Computed values

gas-phase ion-pair formation e⁻ + TiCpH2 → TiCpH⁺ + H⁻ + e⁻; PBE0-D3(BJ)//ωB97X-D3(BJ) (remark: not checked against measurements); thermochemical threshold energy at 0 K: 8.30 eV
wurtzite ZnO (P63mc), N_O–Al_Zn, charge 0, Cs symmetry, local vibrational mode: the 9th highest of 9, in a phonon gap; r2SCAN; share of the mode's kinetic energy (on the defect's Al): 0.30; share of the mode's kinetic energy (on an O 1.81 Å from the defect's Al, the highest in share of 3 such): 0.16; share of the mode's kinetic energy (on an O 1.81 Å from the defect's Al, the 2nd highest in share of 3 such): 0.11; share of the mode's kinetic energy (on an O 1.81 Å from the defect's Al, the 3rd highest in share of 3 such): 0.09; share of the mode's kinetic energy (on a nearby Zn): 0.08; angle of the motion from the c axis (for the defect's Al): 18 degrees
amorphous In-Ga mixed oxide with a molar In-to-Ga ratio of 3:1, In atom (bonded to 6 O; 3.60 Å from the defect) at an O vacancy holding one H (charge -1; as H on metal; the missing O was bonded to 4 In; nearest metals Ga at 1.6 Å, In at 2.2 Å, In at 2.3 Å, In at 2.6 Å and In at 3.7 Å); HSE06 on r2SCAN geometries (remark: such values missed their lab check, which had only other elements; a learned potential made the glass; it may ionize in a larger cell; metals trap two of the electrons, and in HSE06 such forms are almost never as stable as charge +1); quadrupole coupling C_Q of ¹¹⁵In: 217 MHz
cation-codoped polar orthorhombic HfO2 containing Lu (3.12% of cation sites) and Ta (3.12% of cation sites), unstressed, one Hf30LuTaO64 SQS, +P to −P along the lowest unconstrained path located, 32 f.u. switched; r2SCAN+rVV10; volume per cation site (at the transition state): 32.90 Å³; calculated band gap (at the transition state): 4.3 eV
Co (P63/mmc), cleavage through a sheet of Al on Co sites in the (0001) plane, 4.78 Al per nm² or 1 per 4 primitive cells of the plane, neutral cell, cut between atomic planes 1.98 Å apart; r2SCAN on rescaled PBEsol geometries (remark: not checked against measurements); change in the rigid work of separation per Al atom (from the pure crystal's): -0.52 eV; peak traction (in rigid separation, estimated at PBEsol's peak opening): 32.4 GPa; relative change in the peak traction (from the pure crystal's, estimated at PBEsol's peak opening): -6.7 %
isolated neutral P–Ge atom pair, most stable electronic state found, E = 0 for the dissociated atoms; scalar-relativistic Hartree-Fock (remark: not checked against measurements); interaction energy (0.2 Å apart): 9100.1 eV; interaction energy (0.25 Å apart): 5686.1 eV; interaction energy (0.3 Å apart): 3688.4 eV; interaction energy (0.35 Å apart): 2485.8 eV; interaction energy (0.4 Å apart): 1746.6 eV; interaction energy (0.45 Å apart): 1275.0 eV
bare (100) face of TiN, reaction [C2H6N]* + Ru(EtCp)2 → EtCp* + [C2H6N]Ru(EtCp) (Ru(EtCp)2 = bis(ethylcyclopentadienyl)ruthenium) at a full inhibitor layer of bis(dimethylamino)dimethylsilane (bound by SiMe2(NMe2)2 → SiC4H12N* + C2H6N*; 1.1 per nm²), less one molecule per cell,, surface cell area 1.78 nm², p = 10 Pa; transition-state theory on r2SCAN+rVV10 (remark: not checked against measurements; from a constrained structure, not a true saddle; with estimated vibrations); log10 of the prefactor of the reaction from the adsorbed state in s⁻¹ (250 °C): 13.5; log10 of the rate constant of the reaction from the adsorbed state in s⁻¹ (250 °C): -12.1
isolated neutral Zr–Cs atom pair, most stable electronic state found, E = 0 for the dissociated atoms; scalar-relativistic Hartree-Fock (remark: not checked against measurements); interaction energy (0.8 Å apart): 652.0 eV; interaction energy (0.9 Å apart): 424.3 eV; interaction energy (1 Å apart): 287.0 eV; interaction energy (1.1 Å apart): 198.5 eV; interaction energy (1.2 Å apart): 139.4 eV; interaction energy (1.3 Å apart): 97.82 eV
gas-phase ion-pair formation e⁻ + Htfac → tfac⁺ (rearranged) + H⁻ + e⁻, parent molecule: trifluoroacetylacetone (enol), tfac: the neutral radical of the trifluoroacetylacetonato ligand; PBE0-D3(BJ)//ωB97X-D3(BJ) (remark: not checked against measurements); thermochemical threshold energy at 0 K: 12.33 eV
gaseous WH2F2, name: difluorodihydridotungsten; r2SCAN-D4//ωB97X-D3(BJ) (remark: not checked against measurements; a ground state's spin is unsure); vertical ionization energy: 8.74 eV; adiabatic ionization energy: 8.22 eV; vertical electron affinity: 0.61 eV; adiabatic electron affinity: 0.87 eV; anion vertical detachment energy: 1.87 eV
TiBr4 on fluorinated α-Al2O3(0001), bridging F density 15.3 × 10¹⁴ cm⁻², intact molecule, surface coverage 0.73 nm^-2; r2SCAN+rVV10; deformation energy of the surface: 0.00 eV; deformation energy of the adsorbate: 0.00 eV; interaction energy of the deformed adsorbate and surface: -0.38 eV; nonlocal dispersion term of the adsorption energy: -0.31 eV; zero-point energy change on adsorption: 0.01 eV; highest harmonic wavenumber of the adsorbate: 397 cm-1
indium gallium zinc oxide (InGaZnO4) (P2/m), V_O–Sn_Ga, ordered cation arrangement, O site bonded to 2 Ga and 2 Zn at 1.99 Å on average, net magnetization 1 μB (q = +2), 0 μB (q = +1); r2SCAN (remark: one charge is never the lowest (negative U); the pair isn't bound at some charges; such energies were too low in their lab check); vertical emission energy if radiative (electron capture at charge +2): 0.75 eV; vertical photoionization energy (hole release from charge +2): 1.04 eV
COH_ads → CO_ads + H_ads on silicon-terminated tetragonal MoSi2(112); RPBE//rev-vdW-DF2 (remark: not checked against measurements); reaction energy (each species adsorbed separately): -0.51 eV
otherwise clean GaN(10-10), loss peak (mostly the N-H stretch of NH bonded to three Ga) in the infrared difference spectrum (after less before, reacting groups only, field normal to the surface, 20 cm-1 line width) of the step H* + H* → H2(g) (at two bonded surface atoms (Ga-H and N-H)), 1.3 nm² surface cell; r2SCAN+rVV10 (remark: not checked against measurements; the product may have lower forms); infrared intensity lost (per cell, as that of one line of the same height): 2.7 km/mol
H3O⁺-mediated Sc–O bond hydrolysis in Sc(OH)F(H2O)–OSc(OH)2(H2O) (Sc2O3 cluster model) in aqueous solution, hydrolysis in 1 M etchant with 3 extra explicit solvent waters; r2SCAN-D4/SMD//B3LYP-D4 (remark: this method missed its lab check; the metal has fewer neighbors than in many solids, so may react far more easily than its film; the metal may hold too few waters; ωB97M-V's barriers on metals are below measured ones; forms with a further bridge, which can be much lower, were left out); Gibbs energy barrier at 25 °C (largest rise from the reactants or any minimum reached first): 51.9 kJ/mol; log10 of the Eyring rate per bond in s⁻¹ (25 °C, 1 mol/L of etchant): 3.7
Al(CH3)F2/Mo(321); rev-vdW-DF2; zero-point energy change on adsorption: 0 eV; net Bader charge on the adsorbate: -0.47 e; work function change on adsorption (one adsorbate per 1.11 nm²): 0.23 eV; highest harmonic wavenumber of the adsorbate: 2993 cm-1
Lu:ZrO2 in the antipolar Pbca phase, 12.5 cation% Lu, with compensating V_O on 3.12% of O sites, fully relaxed, single Zr28Lu4O62 SQS; LDA (remark: not checked against measurements); shortest edge of the pseudocubic cell: 5.033 Å; middle edge of the pseudocubic cell: 5.070 Å; longest edge of the pseudocubic cell: 5.197 Å
hydroxylated rutile SnO2(110), with 4.7 terminal OH and 4.7 bridging OH per nm², Hf atom (in Cl3Hf; bonded to 3 Cl, and to 2 O of the surface) of the adsorbed product of the step O-H* + HfCl4 → O-HfCl3* + HCl, coverage 0.78 per nm²; r2SCAN ΔSCF on r2SCAN+rVV10 geometries (remark: not checked against measurements; the product may have lower forms; less sure for a transition metal in a compound); core-level Hf 4f7/2 binding-energy shift (relative to Hf bonded to 4 Cl in gaseous HfCl4): -2.28 eV; initial-state part of the Hf 4f7/2 shift (relative to Hf bonded to 4 Cl in gaseous HfCl4): -1.31 eV; final-state (screening) part of the Hf 4f7/2 shift (relative to Hf bonded to 4 Cl in gaseous HfCl4): -0.97 eV
gas-phase dissociative ionization e⁻ + AlMe(PH3) → Al(PH3)⁺ + CH3 + 2 e⁻; r2SCAN-D4//ωB97X-D3(BJ) (remark: not checked against measurements); thermochemical threshold energy at 0 K: 8.16 eV
otherwise H-covered Si0.5Ge0.5(001)-2×1, strained to the lattice of Si (−2.0%), reaction Si2H6(g) → SiH3* + SiH3* (dissociative adsorption) at the two atoms of one dimer (bare Ge and bare Ge), 2.36 nm² cell; r2SCAN+rVV10 (remark: one random arrangement of the alloy); Si-Ge distance at the transition state (a bond that the reaction forms, shorter of two): 2.77 Å; Si-Ge distance at the transition state (a bond that the reaction forms, longer of two): 3.37 Å; Si-Si distance at the transition state (a bond that the reaction breaks): 2.50 Å; lower bound on the transition state's imaginary frequency: 109 cm-1
(2×1)-reconstructed Ge(100) surface with each dimer atom capped by a single H, band of the antisymmetric C-H stretch of CH3 bonded to N (6 modes per cell) at the reacting site after the step Ge-H* + Hf(NEtMe)4 → Ge-Hf(NEtMe)3* + HNEtMe, 1.3 nm² surface cell; r2SCAN+rVV10 (remark: the product may have lower forms); harmonic wavenumber of the band's lowest mode: 2968 cm-1; harmonic wavenumber of the band's highest mode: 3014 cm-1; harmonic wavenumber (as seen by a field normal to the surface): 2999 cm-1; harmonic wavenumber (as seen by a field parallel to the surface): 2981 cm-1
adsorbed CH3CHNCH3 on Ni/Si-terminated NiSi(111); RPBE//rev-vdW-DF2 (remark: the same calculation in rev-vdW-DF2 missed its lab check); adsorption energy (negative if bound): -1.06 eV; formation energy (against CH4(g), NH3(g) and H2(g)): 2.74 eV
isolated neutral Sr–Ir atom pair, most stable electronic state found, E = 0 for the dissociated atoms; scalar-relativistic Hartree-Fock (remark: not checked against measurements; lacks spin-orbit coupling, which matters here); interaction energy (1.8 Å apart): 6.107 eV; interaction energy (2 Å apart): 3.146 eV; interaction energy (2.2 Å apart): 1.535 eV
otherwise H-covered Si(001)-2×1, reaction Br* + H* → HBr(g) (recombinative desorption) at the two atoms of one dimer (Si-Br and Si-H), 2.36 nm² cell; HSE06-D3(BJ)//r2SCAN+rVV10 (remark: r2SCAN+rVV10 missed its lab check on barriers; a lower path may exist); activation barrier: 2.96 eV; reverse barrier (from the adsorbed products): 0.22 eV; overall barrier (largest rise from any state to a later one, desorption included): 3.15 eV
beta-Si3N4, O_N–C_Si, charge -2, spin 1/2, on the N site with 3 Si at a mean 1.74 Å, about C1 symmetry, nucleus: Si with 4 N at 1.71 to 1.74 Å, 2.51 Å from the atom with the most spin; PBEsol on HSE06 geometries (remark: the isotropic part lacks core polarization); isotropic ²⁹Si hyperfine coupling a: -65.4 MHz; axial ²⁹Si hyperfine coupling b (A∥ = a + 2b): -3.76 MHz
hydroxylated monoclinic ZrO2(-111), with 4.5 bridging OH per nm², reaction O-H* + Ru(EtCp)2 → O-Ru(EtCp)* + EtCpH (Ru(EtCp)2 = bis(ethylcyclopentadienyl)ruthenium) at a full inhibitor layer of trimethoxy(propyl)silane (bound by Si(nPr)(OMe)3 + H* → SiC5H13O2* + CH4O; 2.3 per nm²), less one molecule per cell,, 1.33 nm² cell, gas at 10 Pa; transition-state theory on rev-vdW-DF2//r2SCAN+rVV10 (remark: not checked against measurements; with estimated vibrations); Arrhenius activation energy of the reaction from the adsorbed state (250 °C): 2.97 eV; log10 of the rate constant of the reaction from the adsorbed state in s⁻¹ (250 °C): -16.1; log10 of the reverse rate constant in s⁻¹ (250 °C): 8.5; log10 of the reaction probability per collision (250 °C): -25.7
model native oxide of Cu: Cu2O(100), bridging OH coverage 5.6 per nm², reaction Ru(EtCp)2 → C14H17Ru* + H* (by C-H scission; Ru(EtCp)2 = bis(ethylcyclopentadienyl)ruthenium) at a full inhibitor layer of acetic acid (bound by AcOH + OH* → C2H3O2* + H2O; 5.6 per nm²), surface cell area 1.43 nm², p = 10 Pa; transition-state theory on HSE06-D3(BJ)//r2SCAN+rVV10 (remark: not checked against measurements; a higher saddle may lie on the way; other bonds change too; with estimated vibrations); Arrhenius activation energy of the reaction from the adsorbed state (250 °C): 3.65 eV; log10 of the rate constant of the reaction from the adsorbed state in s⁻¹ (250 °C): -21.1; log10 of the forward rate per site in s⁻¹, ignoring the reverse reaction (250 °C): -30.0
lone Sn atom on a substrate-free pristine 1H-MoSe2 single layer; rev-vdW-DF2 on r2SCAN+rVV10 geometries (remark: the same calculation in r2SCAN+rVV10 missed its lab check); binding energy (at its deepest site, against the free atom, positive if bound): 1.11 eV; energy relative to the free atom (at the transition state for passing through): 3.13 eV
methylated amorphous SiO2 (a model of SiOCH), with 2.8 Si-CH3 and 1.4 OH per nm², reaction O-H* + PH3 → O-PH2* + H2, 1.45 nm² cell; ωB97M-V//r2SCAN+rVV10 (remark: not checked against measurements; one patch of a glass that a learned potential made; the slab may have a lower form); reaction energy (from the separated reactants to the adsorbed products): 0.09 eV; reaction energy (from the separated reactants to the separated products): 0.14 eV; desorption energy of the gaseous product: 0.05 eV
bare (110) face of RuAl, C atom (bonded to H, C and N, and to Ru of the surface; one of 2 alike) of intact adsorbed pyrrole, θ = 1.00 nm⁻²; r2SCAN ΔSCF on r2SCAN+rVV10 geometries (remark: its lab check passed, but had no case like this); core-level C 1s binding energy (from the Fermi level, calibrated to one measured line): 284.90 eV
gas-phase reaction GeF4(NMe3) → GeF4 + NMe3; a collision-limit estimate on ωB97M(2)//PBE0-D3(BJ) (remark: not checked against measurements); log10 of an upper bound on the high-pressure rate constant in s⁻¹ (200 °C): 8.4; log10 of an upper bound on the high-pressure rate constant in s⁻¹ (300 °C): 10.1; log10 of an upper bound on the high-pressure rate constant in s⁻¹ (400 °C): 11.3
fluorinated (111) face of MgO with 13.1 bridging fluorine atoms per square nanometer, after exchange of 2.2 oxygen atoms per square nanometer for 2 F each, reaction O(surface) + 2 HF(g) → 2 F(surface) + H2O(g), 0.92 nm² supercell; rev-vdW-DF2//r2SCAN+rVV10 (remark: not checked against measurements; a rebuilt layer, which a real surface needn't reach); mean reaction energy (from zero up to this coverage): -0.89 eV; mean reaction energy (from 1.1 per nm² up to this coverage): -1.55 eV